{"compound": "ordered Rb0.5K1.5InBr3", "space_group": "C2/m, #12", "method": "r2SCAN+rVV10 shifted to the HSE06 gap", "direct absorption onset at α = 1 μm⁻¹ [eV]": 3.86, "calculated optical absorption onset relative to Eg [eV]": 0.04, "direct absorption onset at α = 10 μm⁻¹ [eV]": 4.25, "α at 589 nm (direct transitions only) [per μm]": 0.00, "limiting efficiency of a 0.5-micrometre-thick solar cell based on the direct absorption spectrum [%]": 0.2}
{"compound": "Rb2NaTl3Cl6", "space_group": "C2/m, #12", "method": "r2SCAN+rVV10 shifted to the HSE06 gap", "direct absorption onset at α = 1 μm⁻¹ [eV]": 4.63, "calculated optical absorption onset relative to Eg [eV]": 0.15, "direct absorption onset at α = 10 μm⁻¹ [eV]": 5.12, "α at 589 nm (direct transitions only) [per μm]": 0.00, "limiting efficiency of a 0.5-micrometre-thick solar cell based on the direct absorption spectrum [%]": 0.0}
{"compound": "Rb3Mn2I2Cl5", "space_group": "I4/mmm", "method": "r2SCAN+U+rVV10 shifted to the HSE06 gap", "direct absorption onset at α = 1 μm⁻¹ [eV]": 4.89, "calculated optical absorption onset relative to Eg [eV]": 0.10, "direct absorption onset at α = 10 μm⁻¹ [eV]": 5.05, "α at 589 nm (direct transitions only) [per μm]": 0.00, "limiting efficiency of a 0.5-micrometre-thick solar cell based on the direct absorption spectrum [%]": 0.0}
{"compound": "CaMo2O4", "space_group": "Pnma, #62", "method": "r2SCAN+U shifted to the HSE06 gap", "direct absorption onset at α = 1 μm⁻¹ [eV]": 3.00, "calculated optical absorption onset relative to Eg [eV]": 0.17, "direct absorption onset at α = 10 μm⁻¹ [eV]": 3.46, "α at 589 nm (direct transitions only) [per μm]": 0.00, "limiting efficiency of a 0.5-micrometre-thick solar cell based on the direct absorption spectrum [%]": 4.5}
{"compound": "TlGdMnS3", "space_group": "Cmcm, #63", "method": "r2SCAN+rVV10 shifted to the HSE06 gap", "direct absorption onset at α = 1 μm⁻¹ [eV]": 3.08, "calculated optical absorption onset relative to Eg [eV]": 0.31, "direct absorption onset at α = 10 μm⁻¹ [eV]": 3.22, "α at 589 nm (direct transitions only) [per μm]": 0.00, "limiting efficiency of a 0.5-micrometre-thick solar cell based on the direct absorption spectrum [%]": 3.7}
{"compound": "Rb6H4Se", "space_group": "Cmcm, #63", "method": "r2SCAN+rVV10 shifted to the HSE06 gap", "direct absorption onset at α = 1 μm⁻¹ [eV]": 3.17, "calculated optical absorption onset relative to Eg [eV]": 0.08, "direct absorption onset at α = 10 μm⁻¹ [eV]": 3.85, "α at 589 nm (direct transitions only) [per μm]": 0.00, "limiting efficiency of a 0.5-micrometre-thick solar cell based on the direct absorption spectrum [%]": 2.2}
{"compound": "RbLiInF5", "space_group": "C2/c, #15", "method": "r2SCAN shifted to the HSE06 gap", "direct absorption onset at α = 1 μm⁻¹ [eV]": 7.59, "calculated optical absorption onset relative to Eg [eV]": 0.21, "direct absorption onset at α = 10 μm⁻¹ [eV]": 8.15, "α at 589 nm (direct transitions only) [per μm]": 0.00, "limiting efficiency of a 0.5-micrometre-thick solar cell based on the direct absorption spectrum [%]": 0.0}
{"compound": "C11H7ClFN3O", "space_group": "Cc", "method": "r2SCAN+rVV10 shifted to the HSE06 gap", "direct absorption onset at α = 1 μm⁻¹ [eV]": 3.31, "calculated optical absorption onset relative to Eg [eV]": 0.01, "direct absorption onset at α = 10 μm⁻¹ [eV]": 3.41, "α at 589 nm (direct transitions only) [per μm]": 0.00, "limiting efficiency of a 0.5-micrometre-thick solar cell based on the direct absorption spectrum [%]": 2.0}
{"compound": "CsThBS4", "space_group": "P2_1/m, #11", "method": "r2SCAN+rVV10 shifted to the HSE06 gap", "direct absorption onset at α = 1 μm⁻¹ [eV]": 3.60, "calculated optical absorption onset relative to Eg [eV]": 0.31, "direct absorption onset at α = 10 μm⁻¹ [eV]": 3.75, "α at 589 nm (direct transitions only) [per μm]": 0.00, "limiting efficiency of a 0.5-micrometre-thick solar cell based on the direct absorption spectrum [%]": 1.0}
{"compound": "C7H11N3O2S", "space_group": "P-1, #2", "method": "r2SCAN+rVV10 shifted to the HSE06 gap", "direct absorption onset at α = 1 μm⁻¹ [eV]": 3.39, "calculated optical absorption onset relative to Eg [eV]": 0.15, "direct absorption onset at α = 10 μm⁻¹ [eV]": 3.45, "α at 589 nm (direct transitions only) [per μm]": 0.00, "limiting efficiency of a 0.5-micrometre-thick solar cell based on the direct absorption spectrum [%]": 1.8}
{"compound": "Ca(BC4N4)2·3H2O", "space_group": "P-1", "method": "r2SCAN+rVV10 shifted to the HSE06 gap", "direct absorption onset at α = 1 μm⁻¹ [eV]": 7.38, "calculated optical absorption onset relative to Eg [eV]": 0.08, "direct absorption onset at α = 10 μm⁻¹ [eV]": 8.15, "α at 589 nm (direct transitions only) [per μm]": 0.00, "limiting efficiency of a 0.5-micrometre-thick solar cell based on the direct absorption spectrum [%]": 0.0}
{"compound": "RbTlHgCl6", "space_group": "P312, #149", "method": "r2SCAN+rVV10 shifted to the HSE06 gap", "direct absorption onset at α = 1 μm⁻¹ [eV]": 3.67, "calculated optical absorption onset relative to Eg [eV]": 0.40, "direct absorption onset at α = 10 μm⁻¹ [eV]": 4.19, "α at 589 nm (direct transitions only) [per μm]": 0.00, "limiting efficiency of a 0.5-micrometre-thick solar cell based on the direct absorption spectrum [%]": 0.7}